Computed values

- TaPt$_{2}$Zn (P4/mmm): r2SCAN formation energy -0.70 eV per atom
- K2PtCl6-type rubidium hexachlorotellurate: r²SCAN+rVV10 formation energy -1.56 eV per atom; vs measured: formation enthalpy = -1237 kJ/mol (single crystal, 298 K)